a (001) superlattice of rock-salt MgO and BeO, 3 and 1 cation planes in turn, stress-free, space group P21, pseudocubic axes a ≤ b, single domain at 0 K and fixed strain / DFT-PBEsol (remark: not checked against measurements; functionals disagree over twofold along one direction; functionals give different space groups; r2SCAN+rVV10 misses the rise in permittivity seen in real (Be,Mg)O films) / lowest principal value of the static dielectric constant κ: 9.77 / middle principal value of the diagonalised static permittivity tensor: 10.2 / max. principal static k-value: 18.1